| Compound | Case | Theory | Remark | Core-level Ti 2p binding-energy shift (relative to the same atom without the defect) [eV] |
|---|---|---|---|---|
| TiN(001)/a-HfO<sub>2</sub>/TiN(001) stack with 5.2 extra O atoms per nm² | Ti atom (bonded to 5 O at 1.80 to 2.22 Å and 1 N at 2.29 Å; 3.4 Å from the defect's centre; 2.1 Å into the amorphous HfO2 from the electrode's outer plane) at Cl on N's site (in the electrode's outer plane) in a stack | r2SCAN ΔSCF | atoms' shifts narrowly missed their lab check; one small model of the interface; the stack has a lower, rebuilt form; includes a wider rearrangement of the stack; atoms move off their sites; a final state screened by an electron from the metal, up to 1 eV under the poorly screened one | 0.71 |